First-principles data

B₄HfV in No. 51, m/n superlattice, m = 2, n = 2 by TPSS -> E_form -0.85 eV atom⁻¹
N₂TaY in No. 194 by HSE06 -> E_form -1.56 eV atom⁻¹
CdHg₂Se₃ in No. 156 by PET-OMAD-S (machine-learned potential) -> E_form -0.32 eV atom⁻¹
Cl₆PbRb₂ in No. 164 by HSE06 -> E_form -1.38 eV atom⁻¹ [experiment: Cl6PbRb2 (Fm-3m): formation enthalpy -1293 kJ/mol (single crystal, 298 K)]